compound	symmetry	functional	result
Co3CuN	Pm-3m	DFT-r2SCAN	wavelength (dip in reflectance) 400 nm; reflectance (dip in reflectance) 37 %
Ba9Y2Si6O24	R-3	r2SCAN shifted to the HSE06 gap	refractive index at 589 nm (across c) 1.79; refractive index at 589 nm (along c) 1.81